{"compound": "Ir4Sn3Sr2Zn", "space_group": "P-4m2", "method": "DFT (r2SCAN)", "formation energy from the elements [eV per atom]": -0.48}
{"compound": "B4Ba2Ir2Rh3", "space_group": "Fmmm", "method": "DFT (r2SCAN)", "formation energy from the elements [eV per atom]": -0.56}